Computed values

- Ga3AsBi2 (space group Cm): DFT (LDA) N(E) within ~0.4 eV of E$_{F}$ 0.096 states/eV per atom
- WMo (space group Cmmm), (100) surface, 9.4 Å film: PW91 (remark: doubtful: it includes the strain energy of another functional's geometry) surface formation energy 3.7 J m⁻²
- NiSiAs (space group F$\bar{4}$3m, #216), (110) slab, t$_{film}$ = 5.9 Å: DFT (LDA) N(E) within ~0.2 eV of E$_{F}$ 0.407 states/eV per atom
- Pd4Sb4Te3Se (space group R3): PET-MAD-S 1.6 (machine-learned potential) E$_{f}$ -0.4 eV per atom
- intermetallic Co$_{3}$Ir (space group Pm$\bar{3}$m, #221): DFT-PBEsol polycrystalline P-wave velocity 5.614 km/s, S-wave velocity of the polycrystalline material 3.351 km/s, Debye temperature from elastic wave velocities 494.0 K
- Ga$_{2}$NAs (space group P3m1, #156), O substituting for N (site 2 of 3), 11.1% O doping: DFT-PBE N(E) within ~0.4 eV of E$_{F}$ 0.112 states/eV per atom
- KFe2As2 (space group I4/mmm), (101) surface, 7.2 Å film: DFT-PBE workfunction 3.9 eV
- ordered Ba$_{0.5}$Sr$_{0.5}$TiO$_{3}$ (space group I4mm, #107), N substituting for O (site 2 of 2), 16.7% N doping: mBJ theoretical electronic gap between occupied and empty levels 1.050 eV
- L10 NiFe, (101) slab, t$_{film}$ = 8.2 Å: EAM (force field) surface formation energy 1.8 J m⁻²
- copper hydride (Cu$_{2}$H) (space group C2/m, #12): PBE+D3(BJ) N(E) within ~0.4 eV of E$_{F}$ 0.165 states/eV per atom
- hafnium germanate (HfGeO$_{4}$) (space group Cmmm, #65): SCAN theoretical band gap E$_{g}$ 2.3 eV
- HfSiO4 (space group Cmmm), (010) surface, 6.6 Å film: DFT (r2SCAN) valence band maximum below the vacuum level 7.6 eV